tetragonal In7GaAs8 (space group I-4m2, no. 119), Sn_In defect (site 3 of 3), site fraction 1/14 | r2SCAN meta-GGA (remark: doubtful: it includes the strain energy of another functional's geometry) | substitution energy E_sub 1.13 eV
orthorhombic MnSbS2Cl(010) surface (space group Pnma, no. 62), slab thickness = 5.7 Å | DFT (PBEsol) (remark: not the ground state) | largest atomic spin magnetic moment 4.143 μ_B
SrCaGe (space group F-43m) | PET-OMat-S+D3(BJ) (machine-learned potential) | Voigt–Reuss–Hill shear modulus 19.84 GPa | Young's modulus E in the Hill approximation 49.26 GPa | elastic stiffness coefficient c11 71.49 GPa | elastic stiffness coefficient c12 11.88 GPa | elastic stiffness coefficient c44 15.02 GPa | Poisson's ratio (Hill) 0.241
tetragonal Rb2TaSCl5 (space group I4mm, no. 107), V_Rb^× defect, simulation box of 36 atoms | HSE06 hybrid DFT | theoretical largest gap near E_F 3.268 eV | theoretical HOMO-LUMO gap 0.000 eV
trigonal Ag2Cu (space group P3m1, no. 156) | HSE06 hybrid DFT | N(E) within ~0.4 eV of E_F 0.227 states/eV per atom
rhombohedral Mg2HgZn2Se5(11-20) surface (space group R3m, no. 160), slab thickness = 6.2 Å | DFT (PBEsol) | EA 3.92 eV
tetragonal TaCuAl6 (space group P4/mmm, no. 123), Mn_Cu defect, site fraction 1/4 | MACE-MPA-0 (machine-learned potential) | substitution energy E_sub -1.21 eV
tetragonal KRbCl4F2 (space group P4/mmm, no. 123) | r2SCAN meta-GGA | enthalpy of mixing ΔH_mix from the P4/mmm end members RbCl2F and KCl2F 4.913 meV atom⁻¹
orthorhombic SrMg6La5 (space group Immm, no. 71) | r2SCAN meta-GGA | volume per atom 32.2 Å³ per atom
orthorhombic Re3Ru(100) surface (space group Imm2, no. 44), slab thickness = 8.2 Å | r2SCAN meta-GGA | WF 4.54 eV
tetragonal Zr5Te4 (space group I4/m, no. 87) | DFT-LDA | N(E) within ~0.2 eV of E_F 0.635 states/eV per atom
monoclinic Sb2AsS2 (space group C2/m, no. 12), nanosheet, 3-layer | DFT-LDA | valence band maximum below the vacuum level 4.58 eV
monoclinic AgSbS2(001) surface (space group P2/c, no. 13), slab thickness = 10.8 Å | DFT (PBEsol) | EA 4.19 eV
rhombohedral MgVN2(11-20) surface (space group R-3m, no. 166), slab thickness = 7.2 Å | SCAN+rVV10 | WF 3.79 eV
monoclinic ZrSn3S4Se4 (space group C2/m, no. 12) | HSE06 hybrid DFT | theoretical largest gap near E_F 0.799 eV | theoretical HOMO-LUMO gap 0.799 eV
orthorhombic La3AuAg3(100) surface (space group Imm2, no. 44), slab thickness = 9.3 Å | HSE06 hybrid DFT (remark: doubtful: it includes the strain energy of another functional's geometry) | specific surface energy 0.83 J/m²
trigonal Sn4Ge11Si (space group P3m1, no. 156), V_Ge^× defect (site 1 of 11), 48-atom supercell, elemental reference states | r2SCAN meta-GGA | E_form 2.77 eV
Mn2AuC (space group R-3m), (11-20) surface, 8.6 Å film | BEEF-vdW | theoretical bandgap energy 0.00 eV
triclinic W2CoRh (space group P1, no. 1) | DFT (PBEsol) | volume per atom 13.6 Å³ per atom
KGaH (space group C2/m, No. 12), substitutional Rb on the K site, substituted fraction x = 1/24 | r2SCAN meta-GGA | substitution energy E_sub 0.12 eV
LaIr2Ge2 (space group P4/nmm) | r2SCAN-L | N(E) within ~0.2 eV of E_F 0.558 states/eV per atom
Ba2HfOS3 (space group Immm), (010) surface, 5.0 Å film | TM (remark: doubtful: it includes the strain energy of another functional's geometry) | specific surface energy 0.64 J/m²
orthorhombic BaMgH4 (space group Cmcm, no. 63), Bi_Mg defect, site fraction 1/8 | r2SCAN meta-GGA | substitution energy E_sub 3.87 eV
monoclinic PdNiAu2Sn4 (space group P2/m, no. 10), Ge_Sn defect (6-fold site), site fraction 1/16 | BEEF-vdW (remark: doubtful: it includes the strain energy of another functional's geometry) | substitution energy E_sub 0.41 eV